Relaxed structures from a DFT study of interstitial O near the interface of Al2O3 on Al0.25Ga0.75N(0001)

They can include metastable forms and reference structures, such as a clean host or a free molecule. Learned potentials proposed many of the starting structures, and made any amorphous part.

A periodic cell (Al71Ga56H4N75O80, charge -1, net moment 1 μB), relaxed in r2SCAN:
286
Lattice="11.4785 0 0 -0.4415 11.47 0 -0.3357 -0.4538 23.5157" pbc="T T T"
N 3.488 0.889 0.01
N 5.574 3.181 0.03
N 8.719 2.401 0.142
N 2.524 4.001 0.116
N 10.945 4.8 0.104
N 7.841 5.498 0.057
N 0.795 10.097 0.052
N 0.352 1.687 0.191
N 4.707 6.293 0.192
N 6.918 8.597 0.175
N 3.944 9.334 0.245
N 6.532 0.168 0.305
N 1.732 7.086 0.266
N 10.038 7.848 0.312
N 9.109 10.925 0.319
Al 5.171 1.462 0.725
Ga 2.179 2.181 0.724
Ga 10.471 3.011 0.745
Ga 7.345 3.723 0.686
Ga 4.319 4.467 0.762
Ga 1.217 5.259 0.8
Ga 9.568 6.005 0.804
Ga 6.535 6.766 0.773
Al 3.484 7.577 0.838
Ga 0.352 8.357 0.845
Ga 2.561 10.628 0.758
Ga 10.951 11.343 0.803
Al 8.279 0.723 0.875
Ga 8.665 9.095 0.893
Al 5.662 9.841 0.854
N 8.237 0.687 2.75
N 5.169 1.396 2.664
N 2.153 2.171 2.694
N 10.513 2.975 2.696
N 7.394 3.729 2.682
N 4.314 4.492 2.718
N 1.238 5.309 2.748
N 6.521 6.802 2.722
N 3.397 7.563 2.721
N 5.66 9.897 2.736
N 2.549 10.675 2.713
N 10.945 11.376 2.742
N 9.61 6.02 2.754
N 0.393 8.312 2.781
N 8.725 9.096 2.805
Al 6.5 0.188 3.34
Al 3.444 0.935 3.342
Ga 5.634 3.193 3.325
Ga 2.546 3.98 3.343
Ga 4.751 6.287 3.349
Ga 3.867 9.369 3.348
Ga 0.365 1.703 3.351
Ga 8.732 2.478 3.354
Ga 10.949 4.753 3.375
Ga 7.829 5.507 3.354
Al 1.683 7.051 3.372
Ga 10.07 7.813 3.382
Ga 6.952 8.582 3.4
Ga 0.808 10.12 3.398
Ga 9.159 10.897 3.393
N 6.524 0.184 5.232
N 3.413 0.901 5.255
N 0.319 1.729 5.302
N 8.786 2.48 5.308
N 5.645 3.209 5.281
N 2.546 3.98 5.289
N 10.931 4.715 5.328
N 7.815 5.55 5.303
N 4.802 6.314 5.297
N 1.669 7.043 5.262
N 10.043 7.847 5.328
N 6.999 8.56 5.339
N 3.841 9.395 5.286
N 0.829 10.134 5.337
N 9.171 10.846 5.34
Ga 8.278 0.683 5.94
Ga 5.184 1.419 5.928
Al 10.511 2.965 5.936
Ga 7.416 3.739 5.911
Ga 4.322 4.51 5.891
Ga 9.61 6.034 5.916
Al 6.533 6.812 5.906
Ga 3.438 7.591 5.921
Ga 0.359 8.334 5.947
Al 8.738 9.092 5.929
Ga 5.637 9.869 5.919
Al 2.557 10.635 5.944
Ga -0.087 -0.074 5.961
Ga 2.106 2.194 5.953
Ga 1.23 5.265 5.95
N 10.51 2.922 7.837
N 4.277 4.494 7.829
N 6.54 6.814 7.793
N 3.452 7.627 7.844
N 8.767 9.108 7.822
N 5.612 9.867 7.83
N 2.554 10.628 7.826
N -0.063 -0.03 7.909
N 8.284 0.722 7.893
N 5.178 1.435 7.885
N 2.066 2.237 7.923
N 7.442 3.715 7.858
N 1.259 5.234 7.914
N 9.623 6.026 7.856
N 0.362 8.326 7.892
Al 8.76 2.472 8.441
Ga 5.637 3.233 8.438
Ga 4.753 6.313 8.403
Ga 6.965 8.635 8.424
Ga 3.406 0.919 8.547
Al 0.336 1.705 8.536
Al 2.575 3.978 8.477
Ga 10.917 4.735 8.491
Ga 7.844 5.537 8.46
Ga 1.708 7.071 8.529
Ga 10.072 7.808 8.503
Ga 9.196 10.903 8.494
Ga 6.5 0.171 8.588
Al 3.833 9.413 8.604
Ga 0.809 10.115 8.552
O 4.418 10.47 10.012
N 8.827 2.571 10.306
N 4.781 6.24 10.325
N 3.058 8.951 10.308
N 5.622 3.269 10.372
N 2.652 3.993 10.393
N 7.805 5.568 10.409
N 6.951 8.73 10.374
N 9.218 10.909 10.441
N 3.342 0.957 10.522
N 0.292 1.723 10.49
N 10.849 4.715 10.465
N 1.577 6.92 10.487
N 10.061 7.781 10.451
N 0.762 10.12 10.507
N 6.698 0.399 10.623
Ga 7.415 3.74 10.898
Ga 1.186 5.143 10.899
Ga 6.488 6.892 10.942
Ga 5.142 1.515 11.047
Al 10.476 2.979 11.038
Al 4.401 4.536 10.971
Ga 8.77 9.128 10.985
Al 5.797 10.089 11.017
Ga 8.459 0.83 11.092
Ga 2.073 2.252 11.073
Ga 3.398 7.342 11.076
Ga 0.359 8.292 11.122
Al 2.57 10.583 11.056
Ga -0.081 -0.139 11.191
Ga 9.535 6.036 11.155
H 8.844 0.969 12.584
O 7.372 3.333 12.738
O 4.801 4.739 12.718
O 1.175 5.003 12.744
O 6.576 7.308 12.723
O 5.261 9.8 12.663
O 9.037 8.973 12.823
O 4.735 2.053 12.891
O 10.446 3.024 12.87
O 3.819 7.293 12.855
O 2.588 10.81 12.901
O 1.863 2.455 13.002
O 8.999 6.115 12.996
O -0.273 10.753 13.007
O 0.225 7.902 13.057
Al 8.134 7.643 13.545
Al 5.738 3.4 13.576
Al 8.811 2.802 13.702
Al 0.527 3.583 13.684
Al 5.252 8.172 13.679
Al 0.83 6.396 13.787
Al 4.159 10.667 13.789
Al 3.958 5.839 13.911
Al 10.559 9.211 13.924
Al 3.312 2.237 13.995
Al 1.133 11.195 14.169
O -0.374 5.378 14.619
O 8.65 1.28 14.668
O 2.352 6.146 14.725
O 5.521 0.338 14.793
O 4.05 3.731 14.819
Al 9.313 5.689 14.774
O 6.931 8.53 14.752
O 4.21 9.244 14.837
O 0.406 0.829 15.046
O 3.062 0.778 15.019
O 8.997 3.926 15.02
O 5.085 6.695 14.953
O 9.574 7.596 14.986
O 6.591 2.912 15.098
O 0.766 9.702 15.135
O 9.456 10.182 15.121
Al 10.144 0.434 15.271
Al 6.999 1.071 15.426
O 0.85 3.372 15.42
O 7.516 5.832 15.507
Al 7.977 9.517 15.833
Al 6.493 7.205 16.01
Al 7.48 4.123 16.16
Al 4.471 0.749 16.327
Al -0.139 4.742 16.342
O 7.238 10.983 16.405
Al 0.538 1.93 16.545
Al 2.299 6.352 16.477
Al 4.006 9.011 16.537
Al 4.338 3.915 16.58
O 10.304 1.251 16.802
O 9.717 5.679 16.816
O 2.478 8.104 16.757
Al 0.98 9.156 16.778
Al 9.637 7.468 16.895
O 6.115 1.313 17.024
O 0.698 6.117 16.979
O 7.968 8.15 16.982
O 3.817 2.305 17.099
O 5.921 4.449 17.232
O 5.29 7.943 17.217
O 3.255 5.138 17.329
O 10.799 8.781 17.289
O 3.92 10.65 17.269
O -0.241 3.397 17.548
O 8.464 3.688 17.653
Al 7.141 0.276 17.918
Al 9.589 2.375 17.946
O 1.507 1.331 17.983
O 1.562 9.827 18.373
Al 9.062 5.24 18.545
O 8.459 1.1 18.646
Al 3.258 2.245 18.781
O 9.717 7.122 18.855
Al 5.054 7.584 18.939
Al 10.262 9.2 18.967
Al 1.506 -0.069 19.103
Al 5.88 4.551 19.054
O 5.877 10.697 19.077
O 2.088 3.59 19.205
O 8.665 10.018 19.194
Al 4.059 10.571 19.194
O -0.646 10.921 19.18
Al 0.259 3.358 19.329
Al 2.918 5.219 19.255
O 4.643 5.924 19.326
O 3.73 8.733 19.261
O 1.691 6.566 19.383
O 3.393 0.54 19.451
O 10.534 2.056 19.482
O 4.774 3.196 19.52
O 10.627 4.838 19.489
Al 1.935 8.371 19.523
Al 9.825 0.384 19.552
O 7.522 5.121 19.57
Al -0.185 6.569 19.668
Al 7.091 9.601 19.711
O 6.486 8.007 19.797
O 0.111 8.429 19.94
O 1.571 -0.329 21.015
O 6.701 1.992 21.208
O 0.533 3.52 21.212
O 3.033 5.03 21.176
O 3.968 10.537 21.179
O 9.274 0.522 21.281
O 2.036 8.602 21.342
O 3.396 2.204 21.428
Al 5.213 2.85 21.414
O 5.785 4.674 21.414
O 10.811 6.287 21.442
Al 3.174 0.382 21.549
O 8.923 3.764 21.464
Al 7.582 5.045 21.51
O 7.219 9.677 21.483
O 8.01 6.843 21.594
O 4.81 7.563 21.591
O 10.008 9.198 21.605
Al 0.461 9.526 21.621
Al 10.581 4.466 21.704
Al 6.614 7.992 21.748
Al 8.32 2.036 21.762
Al 2.225 3.549 21.753
Al 4.46 5.813 21.839
Al 3.66 8.929 21.898
Al 9.623 7.457 22.001
Al 8.732 10.393 22.019
H 0.014 1.21 22.685
H 6.224 -0.301 22.795
H 1.36 6.652 22.76

A periodic cell (Al71Ga56H4N75O80), relaxed in r2SCAN:
286
Lattice="11.4785 0 0 -0.4415 11.47 0 -0.3357 -0.4538 23.5157" pbc="T T T"
N 3.49 0.884 0.011
N 5.578 3.176 0.031
N 8.72 2.397 0.142
N 2.527 3.998 0.119
N 10.944 4.797 0.105
N 7.841 5.494 0.062
N 0.797 10.088 0.052
N 0.353 1.684 0.184
N 4.714 6.289 0.186
N 6.921 8.59 0.178
N 3.948 9.327 0.248
N 6.536 0.164 0.305
N 1.734 7.078 0.259
N 10.036 7.843 0.322
N 9.108 10.918 0.321
Al 5.174 1.456 0.717
Ga 2.178 2.177 0.713
Ga 10.471 3.009 0.737
Ga 7.349 3.718 0.679
Ga 2.562 10.62 0.747
Ga 4.322 4.465 0.751
Ga 1.214 5.255 0.792
Ga 9.568 6 0.805
Ga 6.537 6.762 0.773
Al 3.485 7.566 0.826
Ga 0.352 8.345 0.835
Al 5.668 9.835 0.844
Ga 10.95 11.34 0.786
Al 8.283 0.72 0.871
Ga 8.664 9.091 0.896
N 8.241 0.683 2.749
N 5.172 1.391 2.663
N 2.148 2.168 2.69
N 10.509 2.971 2.691
N 7.399 3.726 2.677
N 4.316 4.491 2.708
N 1.232 5.305 2.744
N 6.521 6.797 2.729
N 3.393 7.548 2.711
N 5.666 9.889 2.727
N 2.548 10.663 2.709
N 10.939 11.372 2.726
N 9.608 6.011 2.758
N 0.388 8.297 2.773
N 8.723 9.09 2.812
Al 6.507 0.177 3.32
Al 3.441 0.929 3.315
Ga 0.354 1.695 3.33
Ga 8.733 2.474 3.347
Ga 5.639 3.199 3.298
Ga 2.547 3.983 3.316
Ga 4.75 6.281 3.342
Ga 3.877 9.35 3.308
Ga 10.946 4.744 3.372
Ga 7.829 5.501 3.352
Al 1.679 7.043 3.362
Ga 10.066 7.803 3.375
Ga 6.951 8.577 3.4
Ga 0.791 10.108 3.359
Ga 9.161 10.891 3.386
N 6.534 0.166 5.219
N 3.407 0.891 5.241
N 3.857 9.362 5.247
N 0.299 1.717 5.287
N 8.783 2.474 5.309
N 5.652 3.225 5.254
N 2.547 3.994 5.266
N 10.928 4.7 5.334
N 7.812 5.543 5.307
N 4.798 6.309 5.301
N 1.663 7.038 5.262
N 10.032 7.834 5.327
N 0.8 10.114 5.293
N 9.175 10.837 5.342
N 6.99 8.56 5.352
Ga 5.211 1.436 5.837
Al 2.539 10.576 5.823
Ga 8.29 0.676 5.925
Ga 2.075 2.22 5.874
Al 10.503 2.954 5.946
Ga 7.419 3.734 5.914
Ga 4.322 4.505 5.881
Ga 1.222 5.26 5.941
Ga 9.607 6.023 5.915
Al 6.531 6.805 5.905
Ga 3.431 7.575 5.906
Ga 0.343 8.325 5.931
Al 8.735 9.084 5.927
Ga 5.629 9.862 5.905
Ga -0.083 -0.086 5.955
N 2.551 10.514 7.68
N 5.196 1.455 7.795
N 4.278 4.489 7.827
N 6.537 6.809 7.793
N 8.755 9.1 7.825
N -0.038 -0.05 7.921
N 8.288 0.703 7.887
N 2.058 2.253 7.852
N 10.511 2.895 7.861
N 7.445 3.696 7.87
N 1.255 5.225 7.918
N 9.62 6.008 7.857
N 3.438 7.614 7.859
N 0.344 8.314 7.88
N 5.577 9.878 7.859
Ga 3.397 0.89 8.095
Ga 5.634 3.234 8.442
Ga 4.761 6.299 8.41
Ga 6.961 8.623 8.44
Ga 6.499 0.19 8.505
Al 8.758 2.446 8.467
Al 2.578 3.971 8.472
Ga 10.911 4.716 8.5
Ga 7.843 5.524 8.464
Ga 1.68 7.056 8.5
Ga 10.058 7.79 8.505
Al 3.843 9.376 8.469
Ga 0.829 10.092 8.548
Ga 9.207 10.885 8.5
Al 0.362 1.687 8.551
O 3.09 0.333 9.813
N 4.773 6.279 10.328
N 8.785 2.468 10.355
N 5.623 3.281 10.383
N 2.65 4.006 10.389
N 7.815 5.544 10.414
N 6.936 8.707 10.376
N 3.85 9.388 10.382
N 9.221 10.889 10.449
N 6.452 0.211 10.472
N 0.33 1.697 10.514
N 10.876 4.698 10.475
N 1.69 7.04 10.474
N 10.047 7.751 10.453
N 0.821 10.004 10.531
Ga 7.424 3.731 10.927
Ga 1.227 5.228 10.885
Al 4.392 4.571 10.987
Ga 6.503 6.871 10.956
Ga 3.496 7.584 10.989
Ga 8.746 9.11 11.003
Al 5.58 9.903 11
Ga 8.289 0.68 11.065
N 3.398 1.016 11.072
Al 10.465 2.937 11.057
Ga -0.05 -0.188 11.197
Ga 5.222 1.562 11.153
Ga 2.034 2.343 11.2
Ga 9.539 6.008 11.175
Ga 0.319 8.243 11.152
Al 2.529 10.543 11.183
H 8.29 0.691 12.6
O 4.755 4.78 12.742
O 1.149 5.045 12.717
O 6.602 7.332 12.726
O 5.327 9.885 12.742
O 7.358 3.397 12.769
O 3.865 7.447 12.796
O 9.065 8.96 12.828
O 10.412 3.003 12.884
O 4.791 2.086 12.957
O 9.011 6.103 13.014
O 2.55 10.607 13.011
O -0.262 10.749 13.013
O 1.865 2.543 13.089
O 0.219 7.893 13.059
Al 8.158 7.642 13.56
Al 5.722 3.457 13.666
Al 0.487 3.648 13.722
Al 5.318 8.26 13.705
Al 8.776 2.858 13.764
Al 3.976 6 13.833
Al 0.836 6.409 13.8
Al 4.157 10.689 13.863
Al 3.334 2.239 14.041
Al 10.568 9.2 13.957
Al 1.147 11.133 14.209
O 8.693 1.281 14.625
O -0.353 5.35 14.609
O 2.391 6.177 14.684
O 5.554 0.363 14.832
Al 9.335 5.702 14.805
O 6.969 8.544 14.762
O 4.144 3.654 14.872
O 5.111 6.744 14.927
O 4.266 9.266 14.898
O 3.111 0.725 14.994
O 9.603 7.592 14.999
O 0.453 0.792 15.09
O 6.691 2.922 15.114
O 9.045 3.948 15.079
O 0.728 9.638 15.146
O 9.468 10.191 15.128
Al 10.174 0.444 15.267
Al 7.045 1.081 15.438
O 0.842 3.371 15.447
O 7.529 5.84 15.53
Al 7.995 9.54 15.853
Al 6.509 7.22 16.02
Al 7.508 4.138 16.21
Al 4.516 0.756 16.357
Al -0.127 4.742 16.365
O 7.271 11.011 16.423
Al 2.34 6.355 16.452
Al 0.549 1.93 16.569
Al 4.359 3.898 16.619
Al 4.029 9.021 16.584
O 10.304 1.284 16.791
O 9.742 5.692 16.836
O 2.505 8.102 16.761
Al 0.98 9.116 16.793
O 0.724 6.146 16.911
Al 9.644 7.475 16.919
O 6.148 1.342 17.043
O 7.982 8.165 16.992
O 3.819 2.286 17.123
O 5.308 7.929 17.235
O 5.939 4.444 17.259
O 3.264 5.134 17.327
O 10.799 8.779 17.317
O 3.945 10.664 17.303
O -0.222 3.41 17.581
O 8.488 3.704 17.692
Al 7.16 0.295 17.941
O 1.515 1.331 18.006
Al 9.609 2.386 17.969
O 1.568 9.815 18.374
Al 9.076 5.252 18.578
O 8.481 1.112 18.665
Al 3.257 2.236 18.803
O 9.722 7.119 18.882
Al 5.066 7.577 18.957
Al 10.268 9.205 18.991
Al 1.515 -0.08 19.111
Al 5.889 4.549 19.083
O 5.895 10.707 19.091
O 2.098 3.591 19.22
O 8.673 10.023 19.211
Al 4.08 10.576 19.218
O -0.637 10.921 19.188
Al 2.918 5.221 19.259
O 4.644 5.92 19.34
O 3.744 8.733 19.263
Al 0.273 3.357 19.353
O 1.685 6.565 19.373
O 3.397 0.532 19.474
O 10.555 2.054 19.5
O 4.779 3.189 19.529
O 10.638 4.842 19.522
Al 1.946 8.369 19.527
Al 9.84 0.387 19.569
O 7.528 5.131 19.588
Al -0.179 6.577 19.701
Al 7.1 9.602 19.72
O 6.501 8.005 19.805
O 0.121 8.432 19.958
O 1.578 -0.341 21.022
O 6.704 1.981 21.211
O 0.539 3.517 21.229
O 3.03 5.037 21.181
O 3.982 10.533 21.191
O 9.283 0.521 21.293
O 2.049 8.591 21.345
O 3.399 2.202 21.434
Al 5.217 2.841 21.415
O 5.79 4.667 21.412
Al 3.179 0.377 21.547
O 8.924 3.761 21.47
Al 7.586 5.044 21.518
O 10.821 6.293 21.466
O 7.219 9.676 21.493
O 8.015 6.84 21.605
O 4.82 7.56 21.591
O 10.008 9.194 21.61
Al 0.469 9.516 21.622
Al 10.583 4.466 21.702
Al 8.324 2.032 21.761
Al 2.232 3.55 21.755
Al 4.466 5.811 21.832
Al 6.622 7.989 21.751
Al 3.67 8.923 21.899
Al 9.623 7.458 22.011
Al 8.733 10.389 22.021
H 0.013 1.213 22.677
H 6.23 -0.303 22.795
H 1.36 6.643 22.754

A periodic cell (Al71Ga56H4N75O80), relaxed in r2SCAN:
286
Lattice="11.4785 0 0 -0.4415 11.47 0 -0.3357 -0.4538 23.5157" pbc="T T T"
N 3.491 0.886 0.016
N 5.576 3.174 0.039
N 2.527 3.996 0.121
N 10.948 4.791 0.11
N 7.844 5.49 0.062
N 0.796 10.091 0.06
N 0.355 1.679 0.198
N 8.722 2.394 0.15
N 4.71 6.286 0.193
N 6.919 8.592 0.186
N 6.533 0.161 0.318
N 1.731 7.077 0.268
N 10.04 7.841 0.322
N 3.945 9.329 0.255
N 9.11 10.921 0.328
Al 5.172 1.456 0.728
Ga 2.18 2.176 0.724
Ga 10.474 3.003 0.747
Ga 7.348 3.714 0.683
Ga 4.32 4.462 0.762
Ga 1.218 5.25 0.8
Ga 9.571 5.997 0.803
Ga 6.537 6.756 0.769
Al 3.483 7.567 0.832
Ga 0.354 8.35 0.846
Ga 2.56 10.624 0.755
Ga 10.952 11.337 0.807
Al 8.28 0.717 0.882
Ga 8.668 9.09 0.894
Al 5.663 9.834 0.86
N 5.17 1.387 2.676
N 2.152 2.162 2.701
N 10.514 2.961 2.703
N 7.397 3.714 2.683
N 4.312 4.483 2.723
N 6.52 6.781 2.722
N 3.392 7.547 2.718
N 2.544 10.669 2.715
N 8.234 0.675 2.764
N 1.237 5.296 2.753
N 9.613 6.007 2.756
N 0.395 8.302 2.787
N 8.729 9.085 2.81
N 5.659 9.884 2.751
N 10.943 11.366 2.751
Al 6.498 0.178 3.343
Al 3.443 0.927 3.34
Ga 5.637 3.19 3.318
Ga 2.545 3.969 3.341
Ga 7.835 5.489 3.345
Ga 4.747 6.278 3.344
Ga 3.852 9.352 3.324
Ga 0.365 1.691 3.354
Ga 8.735 2.467 3.353
Ga 10.949 4.739 3.374
Al 1.679 7.036 3.369
Ga 10.072 7.798 3.374
Ga 6.959 8.556 3.381
Ga 0.804 10.11 3.395
Ga 9.16 10.886 3.393
N 6.516 0.166 5.262
N 3.416 0.891 5.263
N 0.319 1.711 5.315
N 8.788 2.46 5.316
N 5.648 3.213 5.278
N 2.543 3.966 5.295
N 10.93 4.694 5.333
N 7.824 5.521 5.296
N 4.792 6.312 5.301
N 1.661 7.024 5.265
N 10.042 7.826 5.326
N 7.006 8.523 5.326
N 3.821 9.373 5.266
N 0.825 10.12 5.343
N 9.167 10.831 5.352
Ga 5.635 9.826 5.816
Ga 8.284 0.671 5.933
Ga 5.18 1.436 5.919
Al 10.514 2.949 5.942
Ga 7.421 3.72 5.915
Ga 4.316 4.507 5.883
Ga 1.223 5.245 5.947
Ga 9.612 6.014 5.914
Al 6.537 6.769 5.891
Ga 3.419 7.574 5.92
Ga 0.352 8.317 5.936
Al 8.741 9.069 5.917
Al 2.554 10.623 5.923
Ga 11.39 -0.091 5.965
Ga 2.104 2.182 5.953
N 5.572 9.389 7.691
N 4.248 4.528 7.824
N 6.556 6.697 7.775
N 8.786 9.081 7.814
N 2.578 10.602 7.823
N -0.059 -0.057 7.926
N 8.322 0.73 7.9
N 5.157 1.548 7.868
N 2.074 2.214 7.934
N 10.528 2.905 7.854
N 7.455 3.672 7.872
N 1.246 5.206 7.923
N 9.632 6.002 7.86
N 3.374 7.585 7.87
N 0.356 8.311 7.886
Ga 5.611 3.329 8.448
Ga 4.746 6.32 8.41
Ga 7.064 8.455 8.428
Ga 3.424 0.912 8.533
Al 0.347 1.681 8.548
Al 8.804 2.476 8.47
Al 2.571 3.965 8.484
Ga 10.922 4.715 8.509
Ga 7.869 5.478 8.474
Ga 1.659 7.025 8.518
Ga 10.083 7.781 8.509
Al 3.805 9.328 8.51
Ga 0.815 10.092 8.54
Ga 9.198 10.868 8.518
Ga 6.602 0.615 8.709
O 5.36 10.435 8.705
N 4.764 6.299 10.33
N 6.945 8.695 10.337
N 8.8 2.499 10.351
N 5.604 3.313 10.387
N 2.658 3.984 10.397
N 7.82 5.54 10.421
N 3.783 9.369 10.414
N 3.388 0.891 10.508
N 0.309 1.685 10.499
N 10.884 4.702 10.481
N 1.675 7.019 10.492
N 10.061 7.763 10.456
N 0.843 10.052 10.509
N 9.21 10.887 10.457
N 6.519 0.363 10.65
Ga 7.41 3.727 10.934
Ga 1.236 5.199 10.904
Al 5.576 9.958 10.861
Al 4.383 4.593 10.993
Ga 6.501 6.872 10.953
Ga 3.471 7.583 11.011
Ga 8.739 9.108 11.003
Ga 5.106 1.584 11.119
Ga 2.089 2.233 11.079
Al 10.477 2.946 11.058
Al 2.544 10.595 11.144
Ga -0.06 -0.179 11.192
Ga 8.358 0.737 11.152
Ga 9.546 6.012 11.178
Ga 0.337 8.261 11.151
H 8.647 0.803 12.654
O 4.761 4.79 12.746
O 1.172 5.012 12.735
O 6.621 7.328 12.718
O 5.356 9.877 12.655
O 7.333 3.347 12.765
O 3.868 7.445 12.804
O 9.075 8.966 12.823
O 4.696 2.089 12.903
O 10.416 3.001 12.881
O 2.61 10.817 12.944
O 1.854 2.452 12.994
O 9.02 6.105 13.011
O -0.229 10.74 12.994
O 0.238 7.895 13.061
Al 5.685 3.433 13.645
Al 8.174 7.645 13.559
Al 8.775 2.839 13.744
Al 0.509 3.594 13.687
Al 5.336 8.265 13.664
Al 3.979 6.004 13.842
Al 0.835 6.391 13.797
Al 4.227 10.7 13.779
Al 10.583 9.216 13.948
Al 3.28 2.242 14.033
Al 1.587 -0.268 14.206
O -0.359 5.346 14.606
O 8.658 1.299 14.672
O 2.392 6.185 14.682
O 6.973 8.554 14.746
O 5.513 0.404 14.799
Al 9.334 5.697 14.803
O 4.279 9.297 14.841
O 4.105 3.653 14.853
O 5.112 6.761 14.926
O 0.402 0.831 15.048
O 9.609 7.599 14.989
O 3.036 0.786 15.052
O 6.633 2.933 15.115
O 9.013 3.945 15.052
O 0.755 9.692 15.136
O 9.467 10.2 15.118
Al 10.143 0.454 15.281
Al 7.006 1.098 15.444
O 0.882 3.368 15.416
O 7.528 5.852 15.524
Al 7.994 9.545 15.843
Al 6.512 7.234 16.01
Al 7.49 4.145 16.189
Al 4.47 0.769 16.346
Al -0.109 4.749 16.346
Al 2.342 6.374 16.446
O 7.243 11.006 16.409
Al 4.036 9.038 16.531
Al 0.553 1.933 16.554
Al 4.348 3.908 16.602
O 2.513 8.125 16.729
O 10.311 1.271 16.809
O 9.745 5.692 16.819
Al 0.992 9.144 16.782
O 0.727 6.159 16.903
Al 9.653 7.479 16.905
O 6.119 1.332 17.04
O 7.988 8.171 16.98
O 3.816 2.307 17.133
O 5.929 4.455 17.249
O 5.308 7.957 17.219
O 3.263 5.15 17.318
O 10.809 8.79 17.3
O 3.932 10.665 17.28
O -0.215 3.412 17.551
O 8.48 3.707 17.671
Al 7.144 0.291 17.932
O 1.508 1.331 17.995
Al 9.598 2.388 17.958
O 1.568 9.821 18.376
Al 9.076 5.253 18.558
O 8.467 1.111 18.654
Al 3.27 2.248 18.813
O 9.724 7.125 18.863
Al 5.061 7.589 18.94
Al 10.269 9.212 18.976
Al 1.513 -0.071 19.108
Al 5.888 4.558 19.072
O 5.885 10.704 19.085
O 2.099 3.599 19.212
O 8.671 10.024 19.203
Al 4.068 10.573 19.204
O -0.64 10.927 19.188
Al 0.271 3.362 19.335
Al 2.917 5.231 19.253
O 4.644 5.93 19.33
O 3.736 8.734 19.267
O 1.683 6.572 19.368
O 3.396 0.537 19.466
O 10.543 2.066 19.486
O 4.787 3.196 19.534
O 10.64 4.846 19.496
Al 1.94 8.375 19.532
Al 9.833 0.393 19.559
O 7.531 5.131 19.581
Al -0.184 6.579 19.691
Al 7.097 9.607 19.72
O 6.492 8.011 19.803
O 0.114 8.436 19.955
O 1.576 -0.335 21.023
O 6.706 1.987 21.22
O 0.539 3.52 21.218
O 3.03 5.04 21.178
O 3.976 10.535 21.19
O 9.284 0.524 21.289
O 3.398 2.205 21.429
Al 5.22 2.848 21.417
O 5.79 4.675 21.416
O 2.041 8.595 21.351
O 8.927 3.762 21.47
Al 7.587 5.045 21.513
O 10.813 6.288 21.456
O 7.222 9.679 21.493
Al 3.178 0.38 21.55
O 8.012 6.844 21.606
O 4.817 7.563 21.6
O 10.009 9.197 21.618
Al 0.464 9.523 21.626
Al 10.585 4.462 21.707
Al 8.326 2.033 21.767
Al 2.23 3.553 21.754
Al 4.463 5.813 21.838
Al 6.617 7.993 21.752
Al 3.666 8.927 21.903
Al 9.623 7.458 22.011
Al 8.736 10.394 22.025
H 0.016 1.202 22.691
H 6.226 -0.31 22.808
H 1.356 6.642 22.763
